First-principles data

Crystal, System, Functional, Number of surviving Al vacancies, Number of surviving O vacancies, "Total number of atoms left in interstitial, off-lattice or antisite positions", Number of replacement atoms (excluding antisites), Distance between the initial and final positions of the primary knock-on atom (PKA) [angstrom]
Al2O3, "primary O recoil, corundum structure, PKA coordinated by 4 Al, 190-atom supercell, T = 0 K, recoil direction about 3° from [11-20] and 24° from the direction to a bonded neighbor, impact parameter 0.2 Å with the O atom 4.8 Å ahead, single trajectory at a PKA energy of 42.8 eV", r2SCAN molecular dynamics, 0.00, 1, 2, 0.00, 4.1